Simulation summary

Crystal  Symmetry  System  Functional  Remark  Result
Ta₃AlC₂  P6₃/mmc  -  r²SCAN  may be too low, without LO-TO splitting  highest phonon frequency 703 cm-1
Mn₃PS₈  R3̄m  -  r2SCAN+rVV10  -  formation energy -0.7 eV/atom
CuZnP2O7  P-1  at 300 K  r²SCAN  -  lattice thermal conductivity (a) 5.4 W/(m K); lattice thermal conductivity (b) 5.5 W/(m K); lattice thermal conductivity (c) 3.2 W/(m K)
YMoN3  Cmcm  -  r²SCAN  -  vibrational free energy (50 K) 73 meV/atom; vibrational free energy (100 K) 71 meV/atom; vibrational free energy (200 K) 63 meV/atom; vibrational free energy (298 K) 47 meV/atom; vibrational free energy (600 K) -35 meV/atom; vibrational free energy (1000 K) -198 meV/atom